First-principles data

r2SCAN+rVV10 predicts that BaSb2O6 in P-31m, no. 162 has a magnetic moment of 0.0 μB/atom.

r2SCAN+rVV10 gives SO in C2221, no. 20 a formation energy of -0.7 eV/atom.

r²SCAN gives FeGa in P4/mmm, no. 123 a magnetic moment of 0.0 μB/atom.

r²SCAN gives the (110) surface of Mn3Pd in Pm-3n a surface energy of 1.6 J/m2.

r²SCAN gives Fe3H in I-4m2, no. 119 a density of 7.41 g/cm³, an energy above competing phases of 30 meV/atom, a cohesive energy of 4.05 eV/atom and a states at Fermi level of 0.36 per eV per atom.

r²SCAN predicts that the (20-21) surface of Zr3TaOs3Si2 in P-62m has a surface energy of 2.4 J/m2.

r²SCAN predicts that BaVAg6 in C2/m, no. 12 has a formation energy of -0.1 eV/atom.

r²SCAN gives Co12Pt4N3 in I4/mmm, no. 139 a shear modulus of 107 GPa and a Young's modulus of 280 GPa.

optB86b-vdW predicts that Cu3Te4Cl4 in Cmce has a volume of 26 Å³/atom.

r²SCAN predicts that NbGa4 in Im-3m, no. 229 has a largest atomic moment of 0.23 μB, a magnetisation of 0.06 T, a size of the spin polarisation at Fermi level of 3 % and a lead of parallel spins over the best other order of 6 meV per magnetic atom.

r²SCAN predicts that MgTa2Mn in P4/mmm, no. 123 has a formation energy of 0.1 eV/atom.

r2SCAN with independent particles and HSE06's gap, at 589 nm predicts that Al2VO4 in I-42d (gap: HSE06, wavelength: 589, thickness: 500) has a refractive index at 589 nm, if that lies below the direct gap of 1.97 and a birefringence at 589 nm, if that lies below the direct gap of 0.017.